{"compound": "Mo4AgB4Sb", "space_group": "I-42m", "method": "DFT (r2SCAN)", "shear modulus [GPa]": 84, "E [GPa]": 219}
{"compound": "Zr8Tl5C6", "space_group": "P2/m", "method": "DFT (r2SCAN)", "magnetic moment per atom [μB/atom]": 0.0}
{"compound": "PbIn2S4", "space_group": "Pnma", "system": "(100) surface", "method": "r2SCAN+rVV10", "VBM depth below vacuum [eV]": 6.4}
{"compound": "KMo4O6", "space_group": "P4/mbm", "method": "DFT (PBEsol)", "density ρ [g/cm³]": 6.54, "formation energy with respect to competing phases [meV atom⁻¹]": -44, "N(EF) [per eV per atom]": 0.35}
{"compound": "Pb2O3", "space_group": "R3c", "method": "G0W0 with spin-orbit coupling", "theoretical E_gap [eV]": 1.4}
{"compound": "Ba2Ti3O8", "space_group": "Pmmn", "method": "DFT (r2SCAN)", "magnetic moment per atom [μB/atom]": 0.0}
{"compound": "V3(PO4)2", "space_group": "P4332", "method": "DFT (r2SCAN)", "density ρ [g/cm³]": 4.26, "formation energy with respect to competing phases [meV atom⁻¹]": 69, "E_coh per atom [eV atom⁻¹]": 5.76}
{"compound": "CsBaBiTeO6", "space_group": "P4/nmm", "method": "DFT (r2SCAN)", "formation energy with respect to competing phases [meV atom⁻¹]": 3}
{"compound": "Mg13TeS12", "space_group": "C2/m", "system": "(311) surface", "method": "DFT (r2SCAN)", "specific surface energy [J/m²]": 0.5}
{"compound": "CsAg2I3", "space_group": "P21", "method": "r2SCAN+rVV10", "donor level depth EC − ED (hydrogenic model) [meV]": 77.6, "effective donor Bohr radius aD [Å]": 12.2, "total (electronic + ionic) dielectric constant ε0 for screening of a point charge": 8.2}
{"compound": "Mg3SbN", "space_group": "Pm-3m", "method": "DFT (r2SCAN)", "density ρ [g/cm³]": 4.25, "formation energy with respect to competing phases [meV atom⁻¹]": -35, "E_coh per atom [eV atom⁻¹]": 3.25}
{"compound": "NbPd3", "space_group": "Pmmn", "method": "DFT (r2SCAN)", "E_form [eV atom⁻¹]": -0.4}
{"compound": "HgTe", "space_group": "P3221", "method": "r2SCAN+rVV10", "minimum site-exchange energy of two unlike atoms [eV]": 2.04}
{"compound": "YZr4C4N", "space_group": "I4/mmm", "method": "DFT (PBEsol)", "magnetic moment per atom [μB/atom]": 0.0}
{"compound": "Hf2Zr2O", "space_group": "P4/mmm", "system": "(100) surface, sites: 1", "method": "RPA, on RPBE's structures", "hydrogen adsorption energy in the random phase approximation [eV]": -0.78}
{"compound": "PbBiAlTiO6", "space_group": "R3m", "method": "DFT (r2SCAN)", "shear modulus [GPa]": 63, "E [GPa]": 163}
{"compound": "KTaW8Se6S12", "space_group": "P63/mmc", "method": "hybrid DFT (HSE06)", "theoretical lowest direct bandgap [eV]": 2.10}
{"compound": "cristobalite-type BPO4", "space_group": "I-4", "method": "r2SCAN+rVV10", "theoretical E_gap [eV]": 8.2}
{"compound": "BeO", "space_group": "P42/mnm", "system": "interstitial Ne", "method": "r2SCAN, against HSE06's band edges", "depth of the donor charge transition level from the CBM [eV]": 7.79, "depth ΔE of the deepest defect level from the closer of Ec and Ev [eV]": 1.35}
{"compound": "CoRhZnTe", "space_group": "P-4m2", "system": "(001) surface", "method": "DFT (r2SCAN)", "specific surface energy [J/m²]": 0.1}
{"compound": "Co8Ge", "space_group": "I4/mmm", "system": "(301) surface", "method": "RPBE", "energy of oxygen adsorption with the revised Perdew–Burke–Ernzerhof (RPBE) functional [eV]": 0.03}
{"compound": "BAsO3", "space_group": "P213", "method": "DFT (r2SCAN)", "theoretical lowest direct bandgap [eV]": 5.50}
{"compound": "AgBO2", "space_group": "P21/c", "method": "DFT (r2SCAN)", "V/N [Å³ per atom]": 13}
{"compound": "In2Sn7Te10", "space_group": "P4/mmm", "system": "(100) surface", "method": "r2SCAN+rVV10", "specific surface energy [J/m²]": 0.3}